formula  symmetry  case  theory  remark  density of states within about 0.4 eV of the Fermi energy [states/eV per atom]
ordered W0.5Mo0.5OS  No. 187  ε_biaxial = -1%, strain plane (0001) in the ordered-cell basis  PBE+D3(BJ)  -  0.136
TaZr2C2N  No. 139  Ti-for-Zr substitution, 1/10 substitution  AM05  -  0.294
WMoAl10  P312  Sn substituting for Al (site 3 of 5), 1 in 30  LDA  -  0.199
CuAl2  No. 164  +2% biaxial strain in the (0001) plane ({111} of the parent cubic lattice)  PBE  doubtful  0.303
TaWMo3P5  P3m1  -  PBEsol  -  0.411
NbTaC  No. 10  Hf-for-Ta substitution (site 1 of 2), 1/8 substitution  PBE  -  0.412
CuYAs2  No. 129  P-for-As substitution (4-fold site), 1/16 substitution  r2SCAN  -  0.219
Ni5Te8  P-3m1  I substituting for Te (3-fold site), 12.5% I  PBEsol  -  0.629
tetragonal tin monoxide  -  Al-for-Sn substitution, -0.75% (001) epitaxial strain, dopant fraction 1/16  r2SCAN  -  0.086
Si2GeC  No. 40  -  LDA  -  0.162
Zr4C3N  R-3m  O substituting for N, 1 in 4  PBE  -  0.196
NiRhMo6  No. 200  -  vdW-DF-cx  -  1.123